cubic Nb3Te(111) contact on rhombohedral RbPrSe2(0001)
functional: r2SCAN+rVV10 with HSE06 band edges
remark: this method failed a lab check: a barrier's change between two metals on one substrate; 4f levels left out
n-SBH: 2.18 eV
p-SBH: 0.34 eV

cubic Li2AgSb(110) on top of orthorhombic Sb2Se3(100)
functional: r2SCAN+rVV10
interface separation energy: 0.46 J m⁻²
minimum distance across the interface d_min: 2.42 Å
dipole potential step across the interface: -0.89 eV

HfO2 with a Bi3Co overlayer
functional: r²SCAN
remark: a learned potential made the glass
work function of the separated electrode: 4.070 eV
work of separation with slabs frozen at the interface geometry: 0.200 J m⁻²

LaZn5 in contact with AlSb(001)
functional: r2SCAN with HSE06 band edges
remark: this method failed its lab check
n-SBH: 0.56 eV
p-SBH: 1.02 eV

cubic PrCd(100) on top of orthorhombic NiGe(001)
functional: r2SCAN+rVV10
interface separation energy: 3.06 J m⁻²
minimum distance across the interface d_min: 2.83 Å
work function difference (PrCd minus NiGe): -1.75 eV

Ta2Ni in contact with β-Ga2O3(010)
functional: r²SCAN
interfacial energy: 0.76 J m⁻²

TiSi2(111) (Fddd) on top of cubic HfN(100)
functional: r2SCAN+rVV10
interface separation energy: 2.01 J m⁻²
minimum distance across the interface d_min: 1.96 Å
work function difference (TiSi2 minus HfN): 2.45 eV

cubic BN(110)/orthorhombic Bi2S3(100) heterostructure
functional: r2SCAN+rVV10 with HSE06 band edges
barrier height for holes going from BN to Bi2S3: -1.14 eV

cubic NdZn(110) on top of cubic Cu2O(110)
functional: r2SCAN+rVV10
minimum distance across the interface d_min: 2.22 Å
dipole potential step across the interface: -0.67 eV

Hf5Ge3 in contact with AlN(000-1)
functional: r2SCAN with HSE06 band edges
remark: this method failed its lab check
n-SBH: 2.66 eV
p-SBH: 2.95 eV

Rh(001)/LiCl(001) (rock salt structure)
functional: r2SCAN+rVV10
remark: this method failed a lab check: a work of adhesion's change between two substrates
work of interfacial separation per unit area: 0.69 J m⁻²
W_adh (upper limit 2 × metal surface energy): 0.69 J m⁻²
wetting angle θ: 141 °

crystalline HfC on amorphous HfO2 with 4.5 O/nm² between them
functional: r2SCAN with HSE06 band edges
remark: a learned potential made the glass; doubtful
p-SBH: 4.432 eV

In0.0625Al0.5625Ga0.375As/SiGe (Ge content 90.625%) heterojunction (substrate: Ge(110))
functional: HSE06+SOC
barrier height for holes going from In0.0625Al0.5625Ga0.375As to Si0.09375Ge0.90625: -0.895 eV
computed bandgap of In0.0625Al0.5625Ga0.375As: 1.878 eV
computed bandgap of Si0.09375Ge0.90625: 0.749 eV

P63/mmc V2AlC(0001) on P63/mmc ScAl3C3(0001)
functional: r2SCAN+rVV10 with HSE06 band edges
remark: this method failed a lab check: a barrier's change between two metals on one substrate
n-SBH: 0.94 eV
p-SBH: -0.21 eV

ZrIr2 in contact with Ge(110)
functional: r2SCAN with HSE06 band edges
remark: this method failed its lab check
n-SBH: 0.43 eV
p-SBH: 0.22 eV

ZrO2 with a crystalline NbRu overlayer
functional: r2SCAN with HSE06 band edges
remark: a learned potential made the glass; doubtful
p-SBH: 3.847 eV

PdSi on 6H-SiC(000-1)
functional: r2SCAN with HSE06 band edges
remark: this method failed its lab check
n-SBH: 1.48 eV
p-SBH: 1.43 eV

HfPd3 in contact with 4H-SiC(000-1)
functional: r2SCAN with HSE06 band edges
remark: this method failed its lab check
n-SBH: 1.27 eV
p-SBH: 1.87 eV

trigonal SrZn2As2(0001)/cubic Ge(111) heterostructure
functional: r2SCAN+rVV10 with HSE06 band edges
barrier height for holes going from SrZn2As2 to Ge: -0.35 eV
barrier height for electrons going from Ge to SrZn2As2: 0.07 eV

tetragonal Ga2AsP(112) [zincblende (110)] on top of tetragonal CuAlSe2(110), fit 2
functional: r2SCAN+rVV10
interface separation work (W_sep): 1.46 J m⁻²
closest atomic contact across the interface: 2.21 Å
potential energy step across the interfacial dipole layer: -0.11 eV

monoclinic Al2O3(100) on top of cubic Ta(110)
functional: r2SCAN+rVV10
remark: this method missed its lab check
optical dielectric constant of the film along the surface normal: 3.02

Y3Ge5 on 6H-SiC(0001)
functional: r2SCAN with HSE06 band edges
remark: this method failed its lab check
n-SBH: 0.83 eV
p-SBH: 2.08 eV

Ni replacing Ti at the interface between C49-TiSi2(131) and Si(111), 0.65 × 10¹⁴ atoms per square centimeter
functional: r²SCAN
remark: another sort of site lies lower; a nearly equal site gives another shift; an idealized interface; this method failed its lab check
E_interface − E_bulk(C49-TiSi2) of the dopant: -1.31 eV
dopant-induced shift of the electron Schottky barrier: 0.00 eV

tetragonal Ti4O5(001) on top of tetragonal Ca4Bi2O(001)
functional: r2SCAN+rVV10
minimum distance across the interface d_min: 2.35 Å
dipole potential step across the interface: -1.24 eV